First-principles data

r2SCAN+DMFT at 600 K with a fixed double counting predicts that TaCo3Ru4 in No. 229 (double counting: fixed, bands: r2scan, kelvin: 600) has a magnetic ions' share of the states at the poorer edge of the gap by DMFT, taken as 0 if there is no gap or a wide band sets it of 0.00 %.
PBEsol+DMFT at 600 K with a fixed double counting gives CrTiN in P4/nmm (double counting: fixed, bands: pbesol, kelvin: 600) a magnetic ions' share of the states at the poorer edge of the gap by DMFT, taken as 0 if there is no gap or a wide band sets it of 0.00 %.